r2SCAN+U with the gap of HSE06, with independent particles run on Al4V2O9 [P-3c1] finished: Im(ñ) of the film at 193 nm = 0.23, film refractive index at 193 nm = 2.10
r2SCAN, quasi-harmonic to first order run on Pd₂Mn [Pnma] finished: direction-averaged linear expansion coefficient α_L(300 K) computed with the r2SCAN functional = 12.88 10⁻⁶/K, mean α_L (r²SCAN, 300–1000 K) = 13.3 10⁻⁶/K, thermodynamic Gruneisen parameter γ_th at T = 300 K from the r2SCAN meta-GGA = 2.17, r2SCAN thermal pressure coefficient at 300 K = 5.80 MPa/K
r2SCAN run on AuPd₂Ti₂(110) surface [Cmcm] finished: specific surface energy = 1.81 J m⁻²
r2SCAN run on V₄Si₂C(011) surface [Pbam] finished: specific surface energy = 2.87 J m⁻²